{"formula": "GaInO4Zn", "sg": "R3m", "case": "Er at the Ga position, ordered model, neutral, averaged over directions", "xc": "HSE06 (partly with r2SCAN force constants) + T-matrix and Boltzmann transport", "remark": "the same calculation in r2SCAN missed its lab check; the real, disordered material conducts heat much less well", "critical defect density n_c for a 10% loss of lattice thermal conductivity (LTC) at room temperature [per cm³]": 3.9e+19, "critical defect density n_c for a 50% loss of lattice thermal conductivity (LTC) at room temperature [per cm³]": 9.9e+20}